Simulation summary

Si(100)-2×1 surface with one NH2 and one H per dimer and all NH2 groups aligned on one side of the row, reaction N-H* + SiH(NMe2)3 → N-SiH(NMe2)2* + HNMe2 (first ligand exchange), lateral cell size 1.18 nm² / r²SCAN+rVV10 (remark: its k-points omit Γ, so the gap may be too wide) / E_HOMO − E_vac of the slab before the reaction step -4.53 eV / vacuum-referenced LUMO level of the slab prior to the reaction -3.01 eV / energy of the slab's highest occupied state with respect to vacuum after reaction and desorption of any gaseous byproduct -4.37 eV
low-cristobalite SiO2(101) carrying 4.9 single silanol (≡Si–OH) sites per nm², etch step (*NH)(*O)2SiF + CH3F(g) → (*NH)(*O)SiF2 + *OCH3 (CH3F breaking the Si-O back bond; NH in place of one of the site's O neighbours), 1.63 nm² slab model / r²SCAN+rVV10 / E_HOMO − E_vac of the slab before reaction -7.45 eV / E_LUMO − E_vac of the slab before reaction -1.46 eV / dipole change Δμ per cell along the outward surface normal (TS minus starting surface) 0.28 e Å
amorphous HfF4, 1.39 nm² cell / HSE06-D3(BJ)//r²SCAN+rVV10 (remark: one site of one small amorphous model) / slab VBM vs. vacuum -11.54 eV / lowest unoccupied state of the slab, referenced to the vacuum level -3.45 eV
clean GaP(110), reaction InCl(g) → InCl* (adsorption of a growth species), 1.25 nm² cell / r²SCAN+rVV10 (remark: its k-points omit Γ, so the gap may be too wide) / highest occupied level of the slab (before adsorption, relative to vacuum) -5.79 eV / lowest unoccupied level of the slab (before adsorption, relative to vacuum) -3.92 eV / highest occupied level of the slab (with the molecule adsorbed, relative to vacuum) -6.23 eV / lowest unoccupied level of the slab (with the molecule adsorbed, relative to vacuum) -4.36 eV
(0001) surface of β-Si3N4 with 6.0 OH and 6.0 NH groups per square nanometre, full inhibitor layer of trimethoxy(propyl)silane (bound by Si(nPr)(OMe)3 + H* → SiC5H13O2* + CH4O), grafting density 2.0 molecules/nm², 1.50 nm² simulation cell / r²SCAN+rVV10 (remark: one edge is a state of the slab's back; the slab has a lower form; this layer may not form) / HOMO level of the slab relative to vacuum -5.28 eV / vacuum-referenced conduction band minimum (CBM) of the slab -0.60 eV
Si(110) slab with the remaining surface sites capped by H atoms, reaction SiCl3* + H* → SiCl2* + HCl(g) (elimination from an adsorbed fragment; the group's Cl leaves with the other site's H, and its Si atom bonds to that site) at two bonded surface atoms (Ge-SiCl3 and Ge-H), lateral cell size 1.25 nm² / r²SCAN+rVV10 (remark: its k-points omit Γ, so the gap may be too wide) / E_HOMO − E_vac of the slab before the reaction step -5.62 eV / vacuum-referenced LUMO level of the slab prior to the reaction -3.57 eV / energy of the slab's highest occupied state with respect to vacuum after reaction and desorption of any gaseous byproduct -5.39 eV / post-reaction slab LUMO (vs. vacuum, any volatile product removed) -3.57 eV
initially bare wurtzite ZnO(10-10) slab with 0.7 adsorbed HCl per nm², A = 1.34 nm² per surface cell / r²SCAN+rVV10 / slab VBM vs. vacuum -6.04 eV / lowest unoccupied state of the slab, referenced to the vacuum level -4.75 eV
monolayer MoS2 with 11.5 O per nm² adsorbed, A = 1.40 nm² per surface cell / HSE06//r²SCAN+rVV10 (remark: a rebuilt layer, which a real surface needn't reach) / slab VBM vs. vacuum -7.44 eV / lowest unoccupied state of the slab, referenced to the vacuum level -7.11 eV